Computed values

Al5InGa2Se8, sheet
functional: PET-MAD-S 1.6 (machine-learned potential)
energy of mixing from In3GaSe4 and Al3GaSe4 as such sheets: -4.613 meV/atom

ordered Al₀.₅In₀.₂₅Ga₀.₂₅Se, freestanding sheet
functional: r2SCAN+D3(BJ)
remark: doubtful: it includes the strain energy of another functional's geometry
energy of mixing from In3GaSe4 and Al3GaSe4 as such sheets: -12.45 meV/atom